Computed values

| compound | symmetry | case | theory | remark | result |
|---|---|---|---|---|---|
| Cd₂SnGeAs₄ | I4̄, No. 82 | interstitial H atom (Hᵢ) | a hydrogen-like model (on r²SCAN+rVV10's band mass) | a hydrogen-like estimate | depth of the deepest CTL from the closest band edge 0.00 eV; depth of the donor charge transition level from the CBM 0.00 eV |
| ordered Sn₀.₅Ge₀.₂₅Si₀.₂₅ | I4̄2d, No. 122 | B at the Si position (B_Si) | a hydrogen-like model (on r²SCAN's band mass) | a hydrogen-like estimate | depth of the deepest CTL from the closest band edge 0.02 eV; boron acceptor ionization energy 0.02 eV |
| ZnIn2SnP4 | I-42m | Si on P's site | r²SCAN, against HSE06's band edges | - | depth of the deepest CTL from the closest band edge 0.39 eV; defect acceptor level above the valence band edge 0.39 eV; defect capture barrier E_b (classical) 1.21 eV; E_peak of the acceptor emission 0.90 eV |
| RbBa₂Bi₅ | Cmc2₁, No. 36 | interstitial H atom (Hᵢ) | r²SCAN+rVV10, against HSE06's band edges | - | depth of the deepest CTL from the closest band edge 0.06 eV; depth of the donor charge transition level from the CBM 0.21 eV; defect acceptor level above the valence band edge 0.06 eV; E_f(H_i⁺, E_F = E_VBM) 1.35 eV |
| NbSe₂Cl₂ | P1̄, No. 2 | As at the Se position (As_Se) | r²SCAN+rVV10, against HSE06's band edges | - | depth of the deepest CTL from the closest band edge 0.75 eV; depth of the donor charge transition level from the CBM 1.76 eV; dopant acceptor level above the VBM 1.12 eV |
| ordered Hg₀.₂₅Zn₀.₇₅Se | Pmn2₁, No. 31 | Li at the Zn position (Li_Zn) | a hydrogen-like model (on r²SCAN+rVV10's band mass) | a hydrogen-like estimate | depth of the deepest CTL from the closest band edge 0.06 eV; dopant acceptor level above the VBM 0.06 eV |
| Sr3MoO6 | R-3 | interstitial Fe | r²SCAN, against HSE06's band edges | - | depth of the deepest CTL from the closest band edge 1.90 eV |
| Ag₂CdSnSe₃S | Cm, No. 8 | interstitial H atom (Hᵢ) | a hydrogen-like model (on r²SCAN+rVV10's band mass) | a hydrogen-like estimate | depth of the deepest CTL from the closest band edge 0.01 eV; depth of the donor charge transition level from the CBM 0.01 eV |
| HgCd₂O₃ | R3̄m, No. 166 | Au at the Hg position (Au_Hg) | r²SCAN, against HSE06's band edges | - | depth of the deepest CTL from the closest band edge 0.30 eV |
| Mg₂GeO₄ | Fd3̄m, No. 227 | interstitial Al atom (Alᵢ) | r²SCAN, against HSE06's band edges | - | depth of the deepest CTL from the closest band edge 2.20 eV |
| Ca2Al2O5 | Ima2 | N on O's site | r²SCAN+rVV10, against HSE06's band edges | - | depth of the deepest CTL from the closest band edge 2.00 eV; depth of the donor charge transition level from the CBM 4.62 eV; defect acceptor level above the valence band edge 2.00 eV; E_peak of the acceptor emission 2.12 eV |
| Cu2CdGeTe3Se | Cm | Nb on Cu's site | r²SCAN+rVV10, against HSE06's band edges | - | depth of the deepest CTL from the closest band edge 0.30 eV; peak emission energy E_em of the defect 0.26 eV; defect capture barrier E_b (classical) 0.18 eV |